Simulation summary

Formula  Space group  Theory  K_0 [GPa]
BaSrSn3O8  Cm  MACE-MPA-0 (machine-learned potential)  97
PdNi5  P-62m  DFT (PBEsol)  220
Ti2Nb2CN3  C2/m  DFT (PBEsol)  296
NiCu4Al2  Cm  DFT (PBEsol)  154